Simulation summary

According to PBE+D3(BJ), In4Ga4SSe7 in P3m1 (-0.75% biaxial strain in the (0001) plane) has a directionally averaged hole effective mass (harmonic mean) of 0.254 m_0, an E_strained − E_unstrained of 1.026 meV atom⁻¹ and an avg. in-plane stress (+ = tension) of -0.717 GPa.
At the GGA-PBEsol level, AlGa3As4 in Pmm2 (constrained to the Ga3AlP4 lattice) shows a directionally averaged hole effective mass (harmonic mean) of 0.177 m_0.